{"formula": "RbMgBO3", "sg": "P63/mmc", "case": "Si substituting for B, 1 in 6", "xc": "PBEsol+D3", "remark": "doubtful: it includes the strain energy of another functional's geometry", "substitutional energy [eV]": 1.83}
{"formula": "cubic RbCdF3", "sg": "Pm-3m", "case": "Sr substituting for Rb, 1 in 8", "xc": "DFT (PBE)", "remark": "doubtful", "substitutional energy [eV]": -0.75}